Formula	Theory	Remark	Result
Pnma PrScO3(100) on P-4m2 HgCdTe2(100) [zincblende (110)]	r2SCAN+rVV10 with HSE06 band edges	4f levels left out	E_v(PrScO₃) - E_v(HgCdTe₂) -2.34 eV; E_c(PrScO₃) - E_c(HgCdTe₂) 3.29 eV
PuBr3-type DyCl₃(010) deposited on tetragonal PbTiO₃(100)	r2SCAN+rVV10 with HSE06 band edges	4f levels left out	E_v(DyCl₃) - E_v(PbTiO₃) -2.55 eV; E_c(DyCl₃) - E_c(PbTiO₃) -0.63 eV
C2/c SrGeO3(10-1) on P21/c NdCuS2(001)	r2SCAN+rVV10 with HSE06 band edges	4f levels left out	E_v(SrGeO₃) - E_v(NdCuS₂) -3.12 eV; E_c(SrGeO₃) - E_c(NdCuS₂) 0.08 eV
PtSi on Si(111), with Sb segregation	r2SCAN with HSE06 band edges	this method failed its lab check	Φ_Bn 0.44 eV; Φ_Bp 0.68 eV